Calculated properties

Q: What does PBEsol give for In3NAs2 in Imm2 (+3% biaxial strain in the (001) plane, other dimensions held)?
A: The energy relative to the unstrained cell is 18.17 meV/atom and the mean in-plane stress, positive in tension is 4.116 GPa.

Q: What does r2SCAN give for calcium metaniobate (CaNb2O6) in P4_2/mnm (-3.6% biaxial strain in the (001) plane, other dimensions held) (remark: doubtful)?
A: The energy relative to the unstrained cell is 45.49 meV/atom.